When Ga4Al3P6As (R3m, rhombohedral) (-0.5% biaxial strain in the (10-10) plane) is calculated with r2SCAN, the calculated bandgap energy is 1.63 eV.
When tetragonal perovskite SrRuO3 (I4/mcm, tetragonal) is calculated with r2SCAN, the calculated bandgap energy is 0.00 eV. In experiments on SrRuO3 (Pnma), the band gap is 0 eV (a metal, no gap).
When BaSrPb (P4/nmm, tetragonal) is calculated with HISS, the calculated bandgap energy is 0.53 eV.
When Hf3MoC3N (Amm2, orthorhombic) is calculated with MN12-SX, the calculated bandgap energy is 0.00 eV.
When CoPd2NiSi4 (Pm, monoclinic) is calculated with N12-SX, the calculated bandgap energy is 0.00 eV.
When Ru3Co2Al5 (P2/m) is calculated with LDA, the calculated bandgap energy is 0.00 eV.
We ran HSE06 on Mg4ZnSSe4 (P1, triclinic) (-3% uniaxial strain along [001], other dimensions held) and found that its calculated bandgap energy is 3.53 eV.
When BaSrZr2O6 (Amm2, orthorhombic) is calculated with HSE06@PBE, the calculated bandgap energy is 5.15 eV.